{"formula": "rhombohedral Hf2CN", "sg": "R-3m, no. 166", "xc": "GGA-PBE", "density of states within about 0.2 eV of the Fermi energy [states/eV per atom]": 0.229, "avg. Fermi velocity v_F [10⁵ m/s]": 8.882}
{"formula": "beta1-divanadium hydride", "case": "biaxial ε_∥ = +3%, (001) plane", "xc": "GGA-PBEsol", "density of states within about 0.2 eV of the Fermi energy [states/eV per atom]": 0.671, "avg. Fermi velocity v_F [10⁵ m/s]": 3.550, "strain energy [meV per atom]": 14.93, "half-trace of the in-plane stress tensor (compression negative) [GPa]": 8.628}
{"formula": "trigonal NbSiC2", "sg": "P3m1, no. 156", "case": "[1-100] axis strained uniaxially by -0.75%", "xc": "GGA-PBE", "density of states within about 0.2 eV of the Fermi energy [states/eV per atom]": 0.247}
{"formula": "L12 TiPt3", "sg": "Pm-3m, no. 221", "xc": "r²SCAN", "remark": "doubtful: the average over energy may be far from the value at the Fermi level itself, and can even change the other way", "density of states within about 0.2 eV of the Fermi energy [states/eV per atom]": 0.350}
{"formula": "cubic Sr2MgOsO6", "sg": "Fm-3m, no. 225", "xc": "GGA-PBEsol", "density of states within about 0.2 eV of the Fermi energy [states/eV per atom]": 0.428, "spin polarisation of the electronic states near the Fermi level [%]": 46.94, "largest single-site spin moment (m_max) [μ_B]": 1.104}
{"formula": "trigonal TaWS2Se2", "sg": "P3m1, no. 156", "case": "biaxial ε_∥ = -1.5%, (0001) plane", "xc": "DFT-LDA", "density of states within about 0.2 eV of the Fermi energy [states/eV per atom]": 0.440}
{"formula": "monoclinic HfZr3C4", "sg": "C2/m, no. 12", "case": "(010) plane strained biaxially by +3%, remaining dimensions unchanged", "xc": "GGA-PBE", "density of states within about 0.2 eV of the Fermi energy [states/eV per atom]": 0.153, "strain energy [meV per atom]": 37.60, "half-trace of the in-plane stress tensor (compression negative) [GPa]": 14.67}
{"formula": "cubic CaLaTa2O6", "sg": "Fm-3m, no. 225", "xc": "GGA-PBE", "density of states within about 0.2 eV of the Fermi energy [states/eV per atom]": 0.346}
{"formula": "orthorhombic GaAlB2Sb4", "sg": "Pmm2, no. 25", "xc": "DFT-LDA", "remark": "doubtful", "density of states within about 0.2 eV of the Fermi energy [states/eV per atom]": 0.386}
{"formula": "rock-salt cadmium telluride", "sg": "Fm-3m, no. 225", "xc": "r²SCAN", "density of states within about 0.2 eV of the Fermi energy [states/eV per atom]": 0.335, "avg. Fermi velocity v_F [10⁵ m/s]": 5.188}
{"formula": "ReSSe", "case": "two-dimensional crystal", "xc": "GGA-PBE", "density of states within about 0.2 eV of the Fermi energy [states/eV per atom]": 0.708, "average in-plane Young's modulus of the sheet [N/m]": 83.19}
{"formula": "trigonal TiWTaC3", "sg": "P3m1, no. 156", "case": "biaxial ε_∥ = -1%, (0001) plane", "xc": "GGA-PBEsol", "density of states within about 0.2 eV of the Fermi energy [states/eV per atom]": 0.343, "strain energy [meV per atom]": 3.877, "half-trace of the in-plane stress tensor (compression negative) [GPa]": -5.981}
{"formula": "Ag3SbAs2Cl2", "sg": "Fmm2", "case": "at 3 GPa", "xc": "RPBE", "remark": "doubtful", "density of states within about 0.2 eV of the Fermi energy [states/eV per atom]": 0.260}
{"formula": "orthorhombic Ag2Cu3NiSn2", "sg": "Amm2, no. 38", "case": "biaxial ε_∥ = -2%, (001) plane", "xc": "GGA-PBEsol", "density of states within about 0.2 eV of the Fermi energy [states/eV per atom]": 0.371, "half-trace of the in-plane stress tensor (compression negative) [GPa]": -3.318}
{"formula": "rhombohedral Zr5Al2C3", "sg": "R-3m, no. 166", "case": "biaxial ε_∥ = -0.5%, (0001) plane", "xc": "r²SCAN", "density of states within about 0.2 eV of the Fermi energy [states/eV per atom]": 0.249}
{"formula": "cubic Zr4CN3", "sg": "Pm-3m, no. 221", "case": "biaxial ε_∥ = +2.4%, (001) plane", "xc": "GGA-PBE", "density of states within about 0.2 eV of the Fermi energy [states/eV per atom]": 0.301, "strain energy [meV per atom]": 24.75, "half-trace of the in-plane stress tensor (compression negative) [GPa]": 12.08}